Calculated properties

With r2SCAN+rVV10, we obtain for TaSe$_3$(10$\bar{2}$) [P2$_1$/m] with a Pt(111) [Fm$\bar{3}$m] overlayer, fit 4 a work of separation of 1.29 J m-2, a minimum interfacial distance of 2.36 Å and a Φ(Pt) − Φ(TaSe$_3$) of 0.487 eV.
With r2SCAN+rVV10, we obtain for HfO$_2$(111) [Fm$\bar{3}$m] with a TiN(100) [Fm$\bar{3}$m] overlayer a minimum interfacial distance of 1.97 Å and an interface dipole (ID) of -0.175 eV.
Calculations on HfGe$_2$(010) [Cmcm] with a Cu$_{15}$Si$_4$(110) [I$\bar{4}$3d] overlayer with r2SCAN+rVV10 yield a work of separation of 2.90 J m-2, a minimum interfacial distance of 2.35 Å and a Φ(Cu$_{15}$Si$_4$) − Φ(HfGe$_2$) of 0.553 eV.
With r2SCAN+rVV10 with HSE06 band edges, we obtain for BaTiO$_3$(110) [P4mm]/Li$_2$Te(111) [Fm$\bar{3}$m], fit 2 a valence band offset (BaTiO$_3$ relative to Li$_2$Te) of -2.51 eV and a conduction band offset (BaTiO$_3$ relative to Li$_2$Te) of -2.14 eV.
With r2SCAN+rVV10, we obtain for V$_2$GaC(0001) [P6$_3$/mmc] with an Al(111) [Fm$\bar{3}$m] overlayer a work of separation of 3.98 J m-2, a minimum interfacial distance of 2.50 Å and a Φ(Al) − Φ(V$_2$GaC) of -0.766 eV.
Calculations on Si(110) [Fd$\bar{3}$m] with an AlN(11$\bar{2}$0) [P6$_3$mc] overlayer with r2SCAN+rVV10 yield a work of separation of 2.28 J m-2, a minimum interfacial distance of 1.80 Å and an interface dipole (ID) of -1.39 eV.
With r2SCAN+rVV10 with HSE06 band edges, we obtain for Cmc21 Si2N2O(100) on P21/c Bi2O3(010), fit 2 a valence band offset (Si$_2$N$_2$O relative to Bi$_2$O$_3$) of -1.21 eV and a conduction band offset (Si$_2$N$_2$O relative to Bi$_2$O$_3$) of 2.38 eV.
Calculations on SrCu$_2$O$_2$(100) [I4$_1$/amd]/MgB$_9$N(0001) [R$\bar{3}$m] with r2SCAN+rVV10 with HSE06 band edges yield a valence band offset (SrCu$_2$O$_2$ relative to MgB$_9$N) of 0.219 eV and a conduction band offset (SrCu$_2$O$_2$ relative to MgB$_9$N) of 0.958 eV.
With r2SCAN+rVV10, we obtain for Ag$_2$GeS$_3$(100) [Cmc2$_1$] with a Lu(10$\bar{1}$1) [P6$_3$/mmc] overlayer a minimum interfacial distance of 2.53 Å and an interface dipole (ID) of -1.74 eV.
With r2SCAN+rVV10 with HSE06 band edges, we obtain for a film of Ni$_3$P(110) [I$\bar{4}$] on RbBr(100) [Fm$\bar{3}$m] (remark: this method failed a lab check: a barrier's change between two metals on one substrate) an n-type Schottky barrier height of 2.14 eV and a p-type Schottky barrier height of 3.22 eV.
Calculations on Zn0.1875Cd0.8125Se/Cd0.5Mg0.5Se0.875Te0.125 on Zn0.125Cd0.875Se(001) with HSE06 with spin–orbit coupling yield a conduction band offset (Cd$_{0.5}$Mg$_{0.5}$Se$_{0.875}$Te$_{0.125}$ relative to Zn$_{0.1875}$Cd$_{0.8125}$Se) of 0.546 eV, a valence band offset (Zn$_{0.1875}$Cd$_{0.8125}$Se relative to Cd$_{0.5}$Mg$_{0.5}$Se$_{0.875}$Te$_{0.125}$) of 0.110 eV, a calculated band gap of Zn$_{0.1875}$Cd$_{0.8125}$Se of 1.48 eV and a calculated band gap of Cd$_{0.5}$Mg$_{0.5}$Se$_{0.875}$Te$_{0.125}$ of 2.13 eV.
With r2SCAN+rVV10, we obtain for SrAgP(10$\bar{1}$0) [P6$_3$/mmc] with a FeRh(100) [Pm$\bar{3}$m] overlayer (remark: this method failed a lab check: work of separation) a work of separation of 1.94 J m-2.
Calculations on CaMg$_2$Sb$_2$(0001) [P$\bar{3}$m1] with a TiW(111) [Fd$\bar{3}$m] [bcc (111)] overlayer with r2SCAN+rVV10 yield a minimum interfacial distance of 2.76 Å and an interface dipole (ID) of 0.510 eV.
With r2SCAN+rVV10 with HSE06 band edges, we obtain for Amm2 BaTiO3(010) on Cmcm Al2TiO5(010) a valence band offset (BaTiO$_3$ relative to Al$_2$TiO$_5$) of 0.395 eV and a conduction band offset (BaTiO$_3$ relative to Al$_2$TiO$_5$) of -0.811 eV.
With r²SCAN, we obtain for La$_2$ZnO$_4$ (space group Cmce, no. 64) a mass density of 6.88 g/cc, an energy above the convex hull of competing phases of 57 meV atom⁻¹ and an atomisation energy per atom of 6.00 eV/atom.
Calculations on LaOCl(001) [P4/nmm]/BaSnO$_3$(100) [Pm$\bar{3}$m], fit 2 with r2SCAN+rVV10 with HSE06 band edges yield a valence band offset (LaOCl relative to BaSnO$_3$) of -1.45 eV and a conduction band offset (LaOCl relative to BaSnO$_3$) of 1.56 eV.
Calculations on Mg$_4$Ta$_2$O$_9$(0001) [P$\bar{3}$c1] with a RuP$_2$(010) [Pnnm] overlayer with r2SCAN+rVV10 yield a work of separation of 0.502 J m-2, a minimum interfacial distance of 2.73 Å and an interface dipole (ID) of 0.185 eV.
Calculations on CuInS$_2$(110) [I$\bar{4}$2d] with a CdF$_2$(110) [Fm$\bar{3}$m] overlayer with r2SCAN+rVV10 yield a work of separation of 1.18 J m-2, a minimum interfacial distance of 2.11 Å and an interface dipole (ID) of -0.921 eV.
With r2SCAN+rVV10 with HSE06 band edges, we obtain for R-3c Al2O3(0001) on P63/mmc MoS2(0001) a valence band offset (Al$_2$O$_3$ relative to MoS$_2$) of -1.67 eV and a conduction band offset (Al$_2$O$_3$ relative to MoS$_2$) of 5.08 eV.
With r2SCAN with hybrid band edges, we obtain for 4H-SiC covered by a-Ta$_{0.7}$Hf$_{0.3}$O$_{2.35}$ (remark: a learned potential made the glass) a valence-band offset ΔE$_v$ (barrier for holes) of 2.10 eV.
With r2SCAN+rVV10 with HSE06 band edges, we obtain for Fm-3m Co(111) on Fm-3m Mg2Ge(111) (remark: this method failed a lab check: a barrier's change between two metals on one substrate) an n-type Schottky barrier height of -0.00978 eV and a p-type Schottky barrier height of 0.431 eV.
Calculations on ScZrN$_2$ (space group R$\bar{3}$m, no. 166) (partner: Cu(111)) with r²SCAN yield a W$_{adh}$ with Cu(111) (DFT, r²SCAN) of 1.41 J m-2, a W$_{ad}$/W$_{coh}$ with Cu(111) (r2SCAN) of 0.45 and an interfacial energy with Cu(111) (r2SCAN) of 1.68 J m-2.
Calculations on K$_2$HgO$_2$(110) [I4/mmm]/Sr$_3$P$_2$O$_8$(01$\bar{1}$2) [R$\bar{3}$m], fit 2 with r2SCAN+rVV10 with HSE06 band edges yield a valence band offset (K$_2$HgO$_2$ relative to Sr$_3$P$_2$O$_8$) of 1.43 eV and a conduction band offset (K$_2$HgO$_2$ relative to Sr$_3$P$_2$O$_8$) of -2.81 eV.
With r2SCAN+rVV10, we obtain for AgAlSe$_2$(101) [I$\bar{4}$2d] with a Cu(110) [Fm$\bar{3}$m] overlayer a minimum interfacial distance of 2.33 Å and an interface dipole (ID) of -0.235 eV.
With r2SCAN+rVV10, we obtain for monolayer GeSe on W(110) (remark: the sheet didn't stay whole) a rigid work of separation of 3.87 J m-2, a monolayer–substrate separation of 2.17 Å, a contact work function of 5.00 eV and a ΔE$_{vac}$ on adding the sheet of -0.405 eV.
With r2SCAN with HSE06 band edges, we obtain for ErSb on BeTe(001) (remark: this method failed a lab check: a barrier's change between two contacts on one III–V crystal; this method failed a lab check: a barrier's change between two nitrides or other such compounds on Si or Ge; 4f levels left out) an n-type Schottky barrier height of 2.03 eV and a p-type Schottky barrier height of 0.381 eV.
With r2SCAN+rVV10 with HSE06 band edges, we obtain for Sm$_2$O$_2$S(0001) [P$\bar{3}$m1]/MoSe$_2$(0001) [P6$_3$/mmc], fit 2 (remark: 4f levels left out) a valence band offset (Sm$_2$O$_2$S relative to MoSe$_2$) of -0.831 eV and a conduction band offset (Sm$_2$O$_2$S relative to MoSe$_2$) of 1.70 eV.
Calculations on the BN/WS$_2$ vdW heterojunction with r2SCAN+rVV10 with HSE06 band edges (remark: this method failed a lab check: barrier for holes) yield a valence band offset (WS$_2$ relative to BN) of 0.848 eV.
With r2SCAN+rVV10, we obtain for Cu$_2$ZnSnS$_4$(100) [I$\bar{4}$] with a SrBi$_2$Ta$_2$O$_9$(100) [Cmc2$_1$] overlayer, fit 2 a minimum interfacial distance of 1.99 Å.
With r2SCAN+rVV10, we obtain for Ag$_2$SiS$_3$(10$\bar{1}$) [P2$_1$/c] with a GaSe(0001) [P$\bar{6}$m2] overlayer a work of separation of 0.211 J m-2, a minimum interfacial distance of 2.77 Å and an interface dipole (ID) of -0.400 eV.
With r2SCAN+rVV10, we obtain for GdInO$_3$(10$\bar{1}$0) [P6$_3$cm] with a NdMg$_2$(100) [Fd$\bar{3}$m] overlayer (remark: this method failed a lab check: work of separation) a work of separation of 2.61 J m-2.
With r2SCAN+rVV10, we obtain for C(110) [Fd$\bar{3}$m] with a CuAlTe$_2$(110) [I$\bar{4}$2d] overlayer a minimum interfacial distance of 2.00 Å.